Simulation summary

At the r2SCAN ΔSCF on r2SCAN+rVV10 geometries level, an F atom (in F5W; bonded to W; F-W 1.87 Å) of the adsorbed product of the step O-H* + WF6 → O-WF5* + HF on hydroxylated hexagonal La2O3(0001) (10.0 OH/nm²) (areal coverage of 0.83 per square nanometer) (remark: not checked against measurements; one of several forms of this termination; the surface is metastable, as it has a lower form; the product may have lower forms; a little less sure, as it converged slowly) shows a F 1s core-electron binding energy shift (ΔCEBE) relative to F bound to W in an isolated WF6 molecule of -4.95 eV and a screening contribution to the F 1s binding energy shift with respect to F bound to W in gaseous WF6 of -1.21 eV.

According to r2SCAN ΔSCF on r2SCAN+rVV10 geometries, an F atom (bonded to C; 2.3 Å above the adsorbate-free surface's top heavy atom; one of 3 alike) of intact adsorbed hexafluoroacetylacetone (enol) on clean GaAs(110) (areal coverage of 0.74 per square nanometer) (remark: not checked against measurements) has a ΔE_B(F 1s) vs. F bonded to C in gas-phase Hhfac, mean of 3 alike atoms of -1.89 eV, an initial-state part of the F 1s shift (relative to F bonded to C in gaseous Hhfac, a mean over 3 such atoms) of -0.31 eV and a final-state (screening) part of the F 1s shift (relative to F bonded to C in gaseous Hhfac, a mean over 3 such atoms) of -1.58 eV.

According to PBEsol ΔSCF on r2SCAN+rVV10 geometries, an F atom (in C4F6; bonded to C; F-C 1.37 Å; one of 3 alike) of reacted hexafluorobutadiene (inserted into a surface Ge-Si bond) on Si0.5Ge0.5(100)-(2×1) with the dangling bond of every dimer atom saturated by one H (areal coverage of 0.82 per square nanometer) (remark: not checked against measurements; one random arrangement of the alloy; other products may be lower) has a F 1s core-level shift vs. gas-phase C4F6 (F bonded to C, F–C bond length 1.31 Å) of -3.38 eV.

At the HSE06 ΔSCF on r2SCAN+rVV10 geometries level, an F atom (bonded to 2 Ga of the surface; one of 3 alike) of reacted NF3 (split into NO (with O from the slab, with no bond to the surface) and 3 × F (on Ga)) on bare β-Ga2O3(010) (coverage 0.73 per nm²) (remark: not checked against measurements; the surface is metastable, as it has a lower form; other products may be lower) shows a F 1s core-electron binding energy shift (ΔCEBE) relative to F bound to N in an isolated NF3 molecule of -3.72 eV.

At the r2SCAN ΔSCF on r2SCAN+rVV10 geometries level, an F atom (bonded to 2 Al of the surface; F-surface Al 1.90 to 1.91 Å) of reacted F2 (split into 2 × F (on Al)) on amorphous Al2O3 with 7.2 F per nm² (coverage 0.90 per nm²) (remark: not checked against measurements; one small patch, and a learned potential made the glass; the surface is metastable, as it has a lower form; other products may be lower) shows a F 1s binding energy shift relative to F bonded to F in gas-phase F2 of -5.04 eV, an initial-state (IS) contribution to the F 1s core-electron binding energy (CEBE) shift from F bound to another F atom in gaseous F2 of -3.05 eV and a screening contribution to the F 1s binding energy shift vs. F bonded to F in gaseous F2 of -1.99 eV.

According to r2SCAN ΔSCF on r2SCAN+rVV10 geometries, an F atom (in ClFH; bonded to Cl) of reacted ClF3 (split into ClF (on H) and 2 × F (on Ge)) on Ge(100)-(2×1), with one H on each dimer atom (coverage 0.78 per nm²) (remark: not checked against measurements; other products may be lower; less sure, as electrons probably drifted into a level that the hole pulls down) has a F 1s core-level shift vs. the mean of the 3 F atoms bonded to Cl in gas-phase ClF3 of -6.33 eV and a final-state component of the F 1s core-level shift (CLS) vs. F bonded to Cl in gas-phase ClF3, mean of 3 such atoms of -3.28 eV.

At the PBEsol ΔSCF on r2SCAN+rVV10 geometries level, an F atom (in C5H2F6O2; bonded to C; one of 6 alike) of reacted hexafluoroacetylacetone (enol) (turned into C6H5F6O2 (with CH3 from the slab, on Si)) on amorphous SiO2 surface with Si-CH3 species at an areal density of 4.1 nm⁻² (areal coverage of 0.69 per square nanometer) (remark: not checked against measurements; one small patch, and a learned potential made the glass; other products may be lower) shows a ΔE_B(F 1s) vs. F bonded to C in gas-phase Hhfac, mean of 6 alike atoms of -1.39 eV.

At the HSE06 ΔSCF on r2SCAN+rVV10 geometries level, an F atom (in ClF, which has no bond to the surface; bonded to Cl; accepting an H bond from O) of reacted ClF3 (split into ClF2 (on Hf) and F (on Hf)) on HfO2(-111) (monoclinic, hydroxylated, 2.3 terminal OH nm⁻² + 2.3 bridging OH nm⁻²) (areal coverage of 0.76 per square nanometer) (remark: not checked against measurements; other products may be lower; less sure, as electrons probably drifted into a level that the hole pulls down) shows a F 1s core-level shift vs. the mean of the 3 F atoms bonded to Cl in gas-phase ClF3 of -2.72 eV.

At the HSE06 ΔSCF on r2SCAN+rVV10 geometries level, an F atom (in CF; bonded to C) of reacted CF2 (split into CHFO (with OH from the slab, with no bond to the surface) and F (on Mg)) on hydroxylated (111) surface of MgO with a bridging OH coverage of 13.1 nm⁻² (areal coverage of 1.09 per square nanometer) (remark: not checked against measurements; other products may be lower; less sure, as electrons probably drifted into a level that the hole pulls down) shows a F 1s core-electron binding energy shift (ΔCEBE) relative to F bound to C in an isolated CF2 molecule of -4.52 eV.

At the r2SCAN ΔSCF on r2SCAN+rVV10 geometries level, an F atom (bonded to 3 Rh of the surface) of the adsorbed product of the step WF6 → WF5* + F* on adsorbate-free Rh (111) facet (areal coverage of 1.01 per square nanometer) (remark: not checked against measurements; the product may have lower forms) shows a F 1s BE shift (after adding the work function of the surface without adsorbates, reference: F attached to W in WF6 vapor) of -5.65 eV, a F 1s BE shift, initial-state part (adsorbate-free surface WF added, reference: F bonded to W in gas-phase WF6) of -1.90 eV and an electronic relaxation part of the work-function-corrected fluorine 1s XPS shift vs. F attached to W in WF6 vapour (Φ of the adsorbate-free surface added) of -3.75 eV.

At the r2SCAN ΔSCF on r2SCAN+rVV10 geometries level, an F atom (bonded to C; F-C 1.34 Å; one of 6 alike) of intact adsorbed octafluorocyclobutane on clean AlN(10-10) (areal coverage of 1.08 per square nanometer) (remark: not checked against measurements; less sure, as electrons probably drifted into a level that the hole pulls down) shows a F 1s core-electron binding energy shift (ΔCEBE) relative to F bound to C in an isolated C4F8 molecule of -0.47 eV and a screening contribution to the F 1s binding energy shift with respect to F bound to C in gaseous C4F8 of -0.97 eV.

At the HSE06 ΔSCF on r2SCAN geometries level, F on O's site next to Y on Hf's site in HfZrO4 (space group Pc) (polar orthorhombic phase, Hf and Zr in alternate (001) planes, charge 0, on the O site with 2 Hf at 2.04 to 2.13 Å and 1 Zr at 2.17 Å, atom: F with 1 Y at 2.20 Å, 1 Hf at 2.22 Å, 1 Zr at 2.22 Å and 6 O at 2.41 to 2.77 Å, part of the defect) (remark: such values missed their lab check, which had only other elements) shows a ΔE_B(F 1s) relative to F_O (q = +1) of -0.16 eV.

According to PBEsol ΔSCF on r2SCAN geometries, a pair made of a vacant Sc site and F replacing O (Va_Sc–F_O) in cubic scandium sesquioxide (space group No. 206) (charge -2, on the Sc site with 6 O at 2.12 Å, atom: F with 3 Sc at 2.11 to 2.24 Å and 2 O at 2.63 to 2.65 Å, part of the defect) (remark: such values missed their lab check, which had only other elements) has a ΔE_B(F 1s) relative to F_O (q = +1) of -1.29 eV.

At the HSE06 ΔSCF on r2SCAN+rVV10 geometries level, an F atom (bonded to Si of the surface; one of 3 alike) of reacted NF3 (split into N (on Si) and 3 × F (on Si)) on Si(100)-2×1 surface saturated with H–Si–Si–NH2 dimers, all oriented the same way within a row (areal coverage of 0.85 per square nanometer) (remark: not checked against measurements; other products may be lower) shows a F 1s core-electron binding energy shift (ΔCEBE) relative to F bound to N in an isolated NF3 molecule of -4.66 eV.

At the r2SCAN ΔSCF on r2SCAN+rVV10 geometries level, an F atom (bonded to Si, and to Zr of the surface; F-Si 1.80 Å, F-surface Zr 2.22 Å) of intact adsorbed SiF4 on bare monoclinic-phase ZrO2 (-111) substrate (areal coverage of 0.75 per square nanometer) (remark: not checked against measurements; at best metastable, as a reacted form is lower) shows a F 1s core-electron binding energy shift (ΔCEBE) relative to F bound to Si in an isolated SiF4 molecule of -4.02 eV, a ΔBE_initial(F 1s) vs. F bonded to Si in SiF4(g) of -1.63 eV and a screening contribution to the F 1s binding energy shift with respect to F bound to Si in gaseous SiF4 of -2.39 eV.

At the PBEsol ΔSCF on r2SCAN+rVV10 geometries level, an F atom (bonded to 2 Pd of the surface) of reacted ClF3 (split into Cl (on Pd) and 3 × F (on Pd)) on bare Pd(111) (coverage 0.95 per nm²) (remark: not checked against measurements; other products may be lower) shows a ΔE_B(F 1s) + Φ(adsorbate-free surface), relative to the average over 3 F bonded to Cl in gaseous ClF3 of -5.74 eV.

At the PBEsol ΔSCF on r2SCAN+rVV10 geometries level, an F atom (bonded to Ta, and to Ru of the surface; one of 3 alike) of intact adsorbed TaF5 on adsorbate-free Ru (0001) facet (areal coverage of 0.99 per square nanometer) (remark: not checked against measurements) shows a ΔE_B(F 1s) + Φ(adsorbate-free surface), relative to the average over 5 F bonded to Ta in gaseous TaF5 of -3.46 eV.

At the PBEsol ΔSCF on r2SCAN+rVV10 geometries level, an F atom (bonded to Ta, and to Al of the surface) of intact adsorbed TaF5 on clean RuAl(110) (areal coverage of 1.00 per square nanometer) (remark: not checked against measurements) shows a ΔE_B(F 1s) + Φ(adsorbate-free surface), relative to the average over 5 F bonded to Ta in gaseous TaF5 of -3.55 eV.

At the PBEsol ΔSCF on r2SCAN geometries level, F on N's site next to In on Ga's site in wurtzite GaN (space group P63mc) (charge +2, atom: F with 3 Ga at 2.17 to 2.26 Å and 1 In at 2.27 Å, part of the defect) (remark: such values missed their lab check, which had only other elements) shows a ΔE_B(F 1s) relative to F_N (q = +2) of 0.13 eV.

At the HSE06 ΔSCF on r2SCAN+rVV10 geometries level, an F atom (in F6Mo; bonded to Mo, and to Zn of the surface; one of 3 alike) of reacted MoF6 (turned into F6MoO (with O from the slab, on Zn)) on hydroxylated hexagonal (wurtzite) ZnO(10-10) with terminal OH at 3.0, bridging OH at 3.0 and H2O at 3.0 per nm² (areal coverage of 0.75 per square nanometer) (remark: not checked against measurements; other products may be lower) shows a F 1s core-electron binding energy shift (ΔCEBE) relative to F bound to Mo in an isolated MoF6 molecule of -4.20 eV.

At the r2SCAN ΔSCF level, Na on Ca's site next to interstitial H in CaF2 (space group Fm-3m) (charge 0, atom: F with 1 H at 1.13 Å, 1 F at 2.26 Å, 3 Ca at 2.48 to 2.52 Å and 1 Na at 2.54 Å, 1.1 Å from the defect) (remark: such values missed their lab check, which had only other elements) shows a F 1s core-electron binding energy shift (ΔCEBE) relative to the pristine lattice of 1.90 eV, an initial-state F 1s binding-energy shift with respect to the pristine crystal of 1.64 eV and a screening contribution to the F 1s binding-energy shift with respect to the pristine crystal of 0.26 eV.

According to r2SCAN ΔSCF on r2SCAN+rVV10 geometries, an F atom (in F4W; bonded to W, and to W of the surface; F-W 1.98 Å, F-surface W 2.27 Å; one of 2 alike) of the adsorbed product of the step WF5* → WF4* + F* (earlier: WF6 dissociates at its bond to F) on adsorbate-free W (110) facet (areal coverage of 0.88 per square nanometer) (remark: not checked against measurements; the product may have lower forms) has a F 1s BE shift (after adding the work function of the surface without adsorbates, reference: F attached to W in WF6 vapor) of -3.59 eV, a F 1s BE shift, initial-state part (adsorbate-free surface WF added, reference: F bonded to W in gas-phase WF6) of -0.65 eV and an electronic relaxation part of the work-function-corrected fluorine 1s XPS shift vs. F attached to W in WF6 vapour (Φ of the adsorbate-free surface added) of -2.94 eV.

At the PBEsol ΔSCF on r2SCAN geometries level, a pair made of the F interstitial and Mg replacing Si (F_i–Mg_Si) in 4H-carborundum (4H polytype, charge -1, on the Si site with 4 C at 1.88 to 1.89 Å, atom: F with 1 C at 1.44 Å and 1 Mg at 1.77 Å, part of the defect) (remark: such values missed their lab check, which had only other elements) shows a ΔE_B(F 1s) relative to F_C (q = +1) of -1.22 eV.

At the HSE06 ΔSCF on r2SCAN+rVV10 geometries level, an F atom (bonded to N; one of 3 alike) of intact adsorbed NF3 on bare (0001) β-Si3N4 (areal coverage of 0.67 per square nanometer) (remark: not checked against measurements; the surface is metastable, as it has a lower form; at best metastable, as a reacted form is lower; less sure, as electrons probably drifted into a level that the hole pulls down) shows a F 1s core-electron binding energy shift (ΔCEBE) relative to F bound to N in an isolated NF3 molecule of -0.50 eV.